Hf3ZrS8 [R-3m] by HSE06+D3 -> density 5.235 g/cm³, mean distance to the nearest neighbour 2.535 Å, lattice constant a 7.259 Å, lattice constant c 18.42 Å, mean distance from Hf to its 6 nearest neighbours 2.534 Å, mean distance from Zr to its 6 nearest neighbours 2.553 Å
Ta₅Nb₃Co [Imm2] by r²SCAN -> density 13.40 g/cm³, mean distance to the nearest neighbour 2.767 Å, lattice constant a 3.310 Å, lattice constant b 9.657 Å, lattice constant c 9.635 Å, mean distance from Ta to its 14 nearest neighbours 3.007 Å